First-principles data

formula; case; functional; electron affinity [eV]
Cs₂GeCl₆; (111)-oriented slab, ≈11 Å thick, Cs → Ag substitution at the outermost Cs sites; LDA; 6.01